O added to a regular Si-Si bond near the interface of SiO2 on Si-strained Si0.75Ge0.25(001), 1.6 Å from interface 1 on the Si0.75Ge0.25 side by r²SCAN (remark: one site in one model; not checked against measurements) => passivation reaction energy Er (products minus reactants) using O2 molecules as the reference, with the Fermi level halfway between the Si0.75Ge0.25 band edges -4.46 eV, passivation reaction energy (negative if exothermic) from H2O, releasing H2 (Fermi level at mid-gap of Si0.75Ge0.25) -1.97 eV